Computed values

## gaseous CH2ClBr, name: bromochloromethane
ωB97M-V//ωB97X-D3(BJ) results
remark: not checked against measurements
EA_ad (anion is a loosely bound fragment complex): 0.90 eV

## adsorbed AlCl3I on the Al-terminated γ-TiAl(110) surface
rev-vdW-DF2 results
remark: this method missed its lab check; some starts fell apart, so it may be short-lived
formation energy referenced to solid Al and gas-phase HCl, HI and H<sub>2</sub>: -5.83 eV